First-principles data

compound	symmetry	case	method	remark	result	experiment
Co$_{3}$Pd$_{2}$RuSi$_{3}$	Amm2	-	PBEsol	-	formation energy -0.5 eV/atom	-
Cs3MgBr5	I4/mcm	-	PBEsol	-	calculated E$_{g}$^dir 3.868 eV	-
RbCsCl$_{2}$	P4/mmm	-	GW (G0W0@PBE)	-	calculated E$_{g}$^dir 7.602 eV	-
Ba2SnTiO6	P4/mmm	at 6 GPa	MS2	-	directional harmonic mean hole mass ⟨1/m$_{h}$*⟩⁻¹ 1.428 m_0	-
Sc$_{4}$ZnCdO$_{8}$	F$\bar{4}$3m	-	PBEsol	-	calculated E$_{g}$^dir 2.983 eV	-
HfNb2	Fd-3m	-	SevenNet-l3i5 (machine-learned potential)	-	Hill-averaged shear modulus G$_{H}$ 5.31 GPa; Hill Young's modulus E$_{H}$ 15.72 GPa; second-order elastic constant C$_{11}$ 156.0 GPa; second-order elastic constant C$_{12}$ 131.0 GPa; second-order elastic constant C$_{44}$ 2.74 GPa; Voigt-Reuss-Hill Poisson ratio ν$_{VRH}$ 0.481	-
WZrC$_{2}$	Pmm2	[001] axis strained uniaxially by -2%	LDA	-	cell volume per atom 11 Å³ per atom	-
tin(IV) selenide	I$\bar{4}$2d	-	PBE	-	second-order elastic constant C$_{13}$ 11.02 GPa; second-order elastic constant C$_{33}$ 21.16 GPa; second-order elastic constant C$_{44}$ 9.27 GPa; Voigt-Reuss-Hill Poisson ratio ν$_{VRH}$ 0.248; longitudinal wave velocity of the polycrystalline aggregate 2.024 km s⁻¹; transverse wave speed c$_{T}$ in a polycrystalline solid 1.172 km s⁻¹	-
Sr2ZrRuO6	I4/m	-	r2SCAN+rVV10	doubtful: the average over energy may be far from the value at the Fermi level itself, and can even change the other way	near-Fermi-level density of states (DOS, window half-width ≈ 0.2 eV) 0.276 states/eV per atom	-
AuAg2Sb2	P-3m1	at 2 GPa	PBE	-	near-Fermi-level density of states (DOS, window half-width ≈ 0.2 eV) 0.372 states/eV per atom	-
Nb$_{3}$Zr$_{2}$C$_{2}$N$_{3}$	I4mm	+3% biaxial (100) strain at constant perpendicular cell length	PBE	-	near-Fermi-level density of states (DOS, window half-width ≈ 0.2 eV) 0.393 states/eV per atom; strain energy per atom 36.89 meV per atom; mean in-plane stress (negative in compression) 15.88 GPa	-
chalcopyrite copper indium selenide	I$\bar{4}$2d	+2.4% uniaxial deformation along [110], cell otherwise fixed	HSE06	-	calculated bandgap energy 0.7 eV	unstrained CuInSe2 (I-42d): band gap 1.04 eV (298 K)